DFT results

When YFeNi4Se8 [F-43m] (pressure: 1.5 GPa) is calculated with GGA-PBE, the electronic density of states near the Fermi level (within about 0.4 eV) is 0.610 states/eV per atom, the spin polarization around the Fermi energy is 31.39 % and the largest local magnetic moment (spin contribution) is 2.820 μ_B.

When RuIr3Si8 [C2/m] is calculated with GGA-PBE, the electronic density of states near the Fermi level (within about 0.4 eV) is 0.433 states/eV per atom.

When GaAlNAs [P3m1] (biaxially strained by +2% in the (0001) plane) is calculated with r²SCAN, the electronic density of states near the Fermi level (within about 0.4 eV) is 0.081 states/eV per atom.

We ran LDA on Hf3Mo3C2N4 [P3m1] (biaxially strained by -0.75% in the (11-20) plane) and found that its electronic density of states near the Fermi level (within about 0.4 eV) is 0.403 states/eV per atom, its strain-induced change in total energy is 2.613 meV/atom and its average in-plane stress (σxx + σyy)/2 (tensile > 0) is -5.134 GPa.